DFT results

1. Ba4In2O7 [Cmcm], (151) surface, ending in half a plane of Ba over InO2: r²SCAN+rVV10 empty surface states below conduction bottom 1.01 eV, tensile surface stress averaged over directions 1.6 N/m
2. cubic Ca2Ta2O6F [No. 227], (3 3 1) slab, top layer 2 O, then O: r2SCAN meta-GGA work function 3.1 eV
3. α-Zn2V2O7, F_O, site 8f at 0.22 0.42 0.11: r²SCAN with HSE06 band edges zero phonon line (hole capture at charge 0) 2.66 eV, relaxation energy (hole capture at charge 0) 0.75 eV, mean phonon energy (hole capture at charge 0) 87 meV, lower bound on the Huang Rhys factor (hole capture at charge 0) 8.6, classical barrier to nonradiative capture (hole capture at charge 0) 1.21 eV, emission peak if radiative (hole capture at charge 0) 1.91 eV
4. orthorhombic Fe14GaGe [No. 65], (0 0 1) slab, top layer Fe2GaGe, then 4 Fe and, on the other side, top layer 4 Fe, then 4 Fe and 4 Fe: r2SCAN meta-GGA mean surface energy 1.96 J/m², mean tensile surface stress averaged over directions 2.0 N/m
5. orthorhombic Ba2Y(CO3)2F3 [No. 60], V_O, site 8d at 0.2 0.12 0.86: HSE06 hybrid DFT (remark: further charges may be stable) transition level above valence band (-1/-2) 6.85 eV, transition level below conduction band (-1/-2) 0.51 eV
6. monoclinic As2O3 [No. 14]: r²SCAN+rVV10 layer thickness between outermost nuclei 3.93 Å, layer spacing in the crystal 6.42 Å, shortest contact between layers 3.27 Å
7. monoclinic Ba3In2P4 [No. 15], Cr_In, in the growth that favours it most: r²SCAN+rVV10 with HSE06 band edges formation energy with Fermi level in mid gap 0.83 eV
8. orthorhombic Sr4Fe4O11 [No. 65], V_O^{×}, site 2c at 0.5 0 0.5, O-rich: r²SCAN+U change of net moment 0.0 μB
9. monoclinic MgV6O15 [No. 8]: r2SCAN meta-GGA volume 12 Å³ per atom
10. monoclinic Ca3Ge2As4 [No. 14], (1 0 -1) slab, top layer Ge, then Ge and CaAs2, from the bulk band edges: r2SCAN meta-GGA electron affinity 3.3 eV
11. orthorhombic SrZn2O3 [No. 71], La_Sr: r²SCAN with HSE06 band edges transition level above valence band (+1/0) 2.97 eV, transition level below conduction band (+1/0) 0.01 eV
12. orthorhombic BaGeOF4 [No. 57], H_i: r²SCAN with HSE06 band edges unpaired electrons (charge +1) 0.00, unpaired electrons (charge 0) 1, unpaired electrons (charge -1) 0.00
13. hexagonal La3AgSiS7 [No. 173], Si_S, site 6c at 0.09 0.26 0.52: r²SCAN with HSE06 band edges (remark: further charges may be stable) unpaired electrons (charge +3) 1, unpaired electrons (charge +2) 0.00, unpaired electrons (charge 0) 0.00, unpaired electrons (charge -1) 1, unpaired electrons (charge -2) 0.00
14. AgP15 [P-1], Ag vacancy: r²SCAN+rVV10 with HSE06 band edges transition level above valence band (0/-1) 0.12 eV, transition level below conduction band (0/-1) 1.52 eV
15. orthorhombic Mn3Si [No. 59], (0 1 0) slab, top layer 2 Mn, then MnSi and, on the other side, top layer MnSi, then 2 Mn: r2SCAN meta-GGA mean surface energy 1.81 J/m², mean tensile surface stress averaged over directions 1.7 N/m
16. orthorhombic SrBr3 [No. 59]: r²SCAN+rVV10 exfoliation energy 11.3 meV/Å², exfoliation energy 36 meV/atom, exfoliation energy from a better stacking 14.4 meV/Å², layer states at Fermi level 0.11 per eV per atom, layer work function 6.15 eV